DFT results

LaAgMo2O8 in I-4, No. 82 (+1.5% biaxial strain parallel to (001)) was studied in r2SCAN+rVV10, where its volume equals 13.9 Å³ per atom.